We ran PBEsol+D3(BJ) on I8BrCl3 (P1) (remark: doubtful: it includes the strain energy of another functional's geometry) and found that its enthalpy of mixing ΔH_mix from the P1 end members I2Br and I2Cl is 4.333 meV/atom.

When I4BrCl (P1) is calculated with PBEsol+D3(BJ) (remark: doubtful: it includes the strain energy of another functional's geometry), the enthalpy of mixing ΔH_mix from the P1 end members I2Br and I2Cl is 1.196 meV/atom.